Calculated properties

crystal & space group & case & functional & remark & result \\
\hline
IrZn & P-6m2 & - & r²SCAN & - & E_form -0.22 eV/atom \\
ScCo & Pm-3m & - & r²SCAN & - & E_form -0.29 eV/atom \\
OSnTi3 & Pm-3m, No. 221 & - & r²SCAN & - & width of the spectral range with hyperbolic behavior 0.00 eV; chroma C* 13; CIELAB L* 80; a* value -1; b* value 13; plasma energy (minimum over polarisation directions) 4.02 eV \\
CrO6ReSr & P312, No. 149 & (10-11)-oriented surface & r²SCAN & may be polar & surface energy per unit area 0.82 J/m² \\
SrCaMgAs2 & Cmc21 & - & r2SCAN+rVV10 & - & maximum directional lattice thermal conductivity at 300 K from the Boltzmann transport equation with r2SCAN 3.61 W/(m K) \\
Ag2HgSiTe3Se & Cm & - & r²SCAN & - & ion-clamped dielectric constant (r²SCAN) 10.43 \\
Pr2HgO2 & I4/mmm & - & r²SCAN & - & modulus of rigidity (G) 26 GPa; Young's modulus (Y) 70 GPa \\
As4In2MgSn & I-42m, No. 121 & - & HSEsol & - & computed energy gap 0.89 eV \\
Li2CaSiO4 (lithium calcium silicate) & I-42m, No. 121 & - & Boltzmann equation in r2SCAN & - & relative coherence contribution to the lattice thermal conductivity at 300 K (BTE, r2SCAN) 5.00 %; lattice thermal conductivity anisotropy ratio κ_max/κ_min at 300 K (BTE, r2SCAN) 1.54; κ_lat along the lowest-conductivity axis (T = 300 K, r²SCAN) 5.83 W/(m K); average phonon broadening relative to mode frequency at 300 K from the BTE with the r2SCAN functional 1.70 %; r2SCAN BTE lattice thermal conductivity at 300 K, averaged over x, y and z 7.93 W/(m K) \\
K2NiF4-type barium orthostannate & - & - & TASK & - & computed difference between the minimum direct gap and the fundamental gap with the TASK functional 0.36 eV \\
AgCuHgSiTe4 & I-4 & (103) surface & r²SCAN & - & surface energy per unit area 0.33 J/m² \\
LaPt & Cmcm, No. 63 & - & r²SCAN & - & room-temperature resistivity 18.2 μΩ cm \\
MgO5Sn2 & Cmcm, No. 63 & - & r2SCAN+rVV10 & - & mass per unit volume 5.50 g/cm³; ΔE vs. competing phases 69 meV/atom; cohesive energy 5.03 eV/atom \\
Te3Y4Zn & Cmmm, No. 65 & - & r2SCAN+rVV10, for the best-conducting or the mean polarisation & above a zero of ε1 at 0.42 eV that is too damped to count & lowest plasmon energy (best-conducting or mean polarization) 15.38 eV \\
Ga2GeS & I-42d, No. 122 & - & r²SCAN & - & mass per unit volume 4.59 g/cm³; ΔE vs. competing phases 8 meV/atom \\
O12WY6 & R-3, No. 148 & - & r2SCAN, of the electrons alone, at long wavelengths & - & n 2.051; birefringence Δn 0.052 \\
AlMn4V3 & Pmmm, No. 47 & - & Meep, on r2SCAN+rVV10 & - & polarization extinction ratio (PER) of the wire grid at 193 nm 12.5 dB; wire-grid polarizer transmittance at 193 nm 27 % \\
YAB (YAl3(BO3)4) & R32 & - & r2SCANh & - & net magnetic moment μ 0.00 Bohr magnetons per atom \\
HgP2 & P6_3/mmc, No. 194 & - & HSE06, on the structure from r2SCAN+rVV10 & - & ion-clamped dielectric constant from the HSE06 hybrid functional 19.61 \\
CN2O2Sm2 & P-3m1, No. 164 & - & Boltzmann equation in r2SCAN & - & relative coherence contribution to the lattice thermal conductivity at 300 K (BTE, r2SCAN) 3.43 %; lattice thermal conductivity anisotropy ratio κ_max/κ_min at 300 K (BTE, r2SCAN) 1.93; lattice contribution to the thermal conductivity along the least conducting axis at 300 K, calculated by solving the BTE with the r²SCAN functional 5.58 W/(m K); average phonon broadening relative to mode frequency at 300 K from the BTE with the r2SCAN functional 2.29 %; average lattice thermal conductivity at 300 K (r2SCAN) 9.04 W/(m K) \\
orthorhombic zinc tin nitride & Pna2_1, No. 33 & - & r2SCAN's bands fitted to HSE06's (with spin-orbit coupling) & - & band gap used in the calculation (HSE06 with spin-orbit coupling) 1.35 eV \\
CaCuInTe3 & Cm, No. 8 & - & r2SCAN+rVV10 & - & computed energy gap 0.90 eV \\
HoP2Rh2 & P4/nmm, No. 129 & - & r²SCAN & - & modulus of rigidity (G) 59 GPa; Young's modulus (Y) 160 GPa \\
GaSiTe & R-3m, No. 166 & - & r2SCAN+rVV10 & - & mean atomic volume 26.6 Å³ per atom \\
Li7Mg2 & P-31m, No. 162 & - & r²SCAN & - & bulk modulus B_0 18 GPa \\
As2CoO6 & P-31m, No. 162 & - & r²SCAN & - & E_form -1.31 eV/atom \\
Se5Tb2Zr & Pnma, No. 62 & - & r²SCAN & - & κ_lat along the a axis at 300 K from the phonon Boltzmann equation in r2SCAN 1.49 W/(m K); lattice thermal cond. κ_latt ∥ b (T = 300 K, r2SCAN, Boltzmann eq.) 1.94 W/(m K); κ_L,c(300 K) from DFT (r2SCAN) + phonon BTE 1.90 W/(m K); phonon MFP at 50% of cumulative κ_L at 300 K from the Boltzmann transport equation with r2SCAN 26.0 nm; κ_L (avg., isotopically pure, 300 K, r2SCAN-BTE) 1.80 W/(m K); r2SCAN BTE 4ph share of heat-carrying phonon scattering at T = 300 K 3.9 % \\
GaNaTe2 & I4/mcm, No. 140 & - & HSE06 & - & E_form -0.70 eV/atom \\
Pb4Zr3TiO12 & I4mm & - & r²SCAN & - & mass per unit volume 7.85 g/cm³; ΔE vs. competing phases 40 meV/atom; cohesive energy 6.01 eV/atom \\
KV3O7 & Pmmn & - & HSE06 & - & computed E_g^dir 1.60 eV \\
La2O2(SO4) (lanthanum oxysulfate) & C2/c, No. 15 & (310)-oriented surface & r2SCAN+rVV10 & - & surface energy per unit area 0.84 J/m² \\
RhAs2 (rhodium diarsenide) & P2_1/c, No. 14 & temperature: 300 & HSE06 & - & phonon thermal conductivity along c at 300 K from Boltzmann transport calculations with the HSE06 hybrid functional 34.67 W/(m K) \\